BaSb2B2O7 [No. 155], potassium replacing barium, in the growth that favours it most
functional: r²SCAN with HSE06 band edges
remark: further charges may be stable
formation energy (E_F = E_g/2): 1.35 eV

Sr2Sb2O2Se3 [No. 12], lithium replacing strontium, in the growth that favours it most
functional: r²SCAN with HSE06 band edges
remark: By its imaginary polar vibration the perfect crystal would distort at 0 K, and these numbers are for the undistorted form
defect formation energy ΔH_D,q (q = 0, E_F = E_V): 0.41 eV
defect formation energy ΔH_D,q (q = -1, E_F = E_V): 0.42 eV

LaTa3O9 [Pnma], Mg on La's site, in the growth that favours it most
functional: r²SCAN with HSE06 band edges
remark: further charges may be stable
formation energy (E_F = E_g/2): 1.56 eV

corundum aluminum(III) oxide, migration of the La_Al–V_Al pair, -3 charge state
functional: RPA+ on r²SCAN's orbitals
remark: The lowest form has the vacancy as far from the guest as the definition allows, so they may repel, and be kept together only by the definition; this method missed its lab check
3D migration barrier: 2.84 eV

Cu3NbO4 [No. 121], (101) facet, a half-occupied layer of Cu termination above O
functional: r2SCAN
surface relaxation Δz of the outer Cu atoms (relative to the slab center, outward positive): -0.77 Å

LuCu2O4 [No. 15], (111) facet, O termination above O and LuO, from the bulk band edges
functional: r2SCAN
VBM depth below vacuum: 5.51 eV

lithium tetrafluoroaurate (LiAuF4) [No. 15], sulfur replacing fluorine, site 8f at 0.11 0.1 0.68, in the growth that favours it most
functional: r²SCAN with HSE06 band edges
formation energy (E_F = E_g/2): 5.27 eV

TaAs [I41md], (001) surface, ending in As over Ta
functional: r2SCAN
electron work function: 5.43 eV

RbDyO2 [No. 166], carbon replacing oxygen
functional: HSE06
remark: further charges may be stable; 4f levels left out
(0/+4) defect level above the top of the valence band: 2.40 eV
(0/+4) defect level below the bottom of the conduction band: 2.67 eV
(−1/0) defect level above the top of the valence band: 3.45 eV
(−1/0) defect level below the bottom of the conduction band: 1.62 eV
(−2/−1) defect level above the top of the valence band: 4.12 eV
(−2/−1) defect level below the bottom of the conduction band: 0.96 eV

SrGaAlS4 [No. 125], hydrogen interstitial defect, in the growth that favours it most
functional: r²SCAN with HSE06 band edges
defect formation energy ΔH_D,q (q = +1, E_F = E_V): -0.22 eV
defect formation energy ΔH_D,q (q = 0, E_F = E_V): 2.81 eV
defect formation energy ΔH_D,q (q = -1, E_F = E_V): 4.96 eV

ThRu2 [Fd-3m], (111) surface, ending in half a plane of Th over 3 Ru
functional: r2SCAN
electron work function: 2.92 eV

Cd2Si(P2O7)2 [C2/c], (100) surface, ending in Cd over O, from the bulk band edges
functional: HSE06
VBM depth below vacuum: 8.31 eV

zinc-blende InSb [F-43m], interstitial In
functional: r²SCAN+rVV10 with HSE06 band edges
(0/+1) defect level above the top of the valence band: 0.36 eV
(0/+1) defect level below the bottom of the conduction band: 0.00 eV

Cs2Ru(NO)Cl5·2H2O [P21/c], Cs migration by the vacancy mechanism, charge: 1, path: the easiest that leads in all three directions
functional: r²SCAN on a learned potential's paths
3D migration barrier: 0.93 eV

Ba2Ta6O15(TeO3)2 [C2/m], (20-1) surface, ending in half a plane of O over O
functional: r2SCAN
calculated surface band gap: 2.84 eV

CuAlSnSe4 [No. 82], tin-on-aluminum antisite defect
functional: HSE06
remark: further charges may be stable
(−1/+1) defect level above the top of the valence band: 1.49 eV
(−1/+1) defect level below the bottom of the conduction band: 0.10 eV